First-principles data

Within PBEsol on HSE06 geometries, Ti on Hf's site next to a vacancy of O in monoclinic HfO2 (P21/c) (charge -2, spin 1, on the O site with 4 Hf at a mean 2.20 Å, about C1 symmetry, nucleus: Hf with 7 O at 2.07 to 2.26 Å, 3.39 Å from the atom with the most spin) (remark: hardly checked against measurements for such a metal; the isotropic part lacks core polarization) is found to have a Hf-177 isotropic HFCC of 6.46 MHz and an axial part (A∥ − A$_{iso}$)/2 of the ¹⁷⁷Hf hyperfine tensor of -0.23 MHz.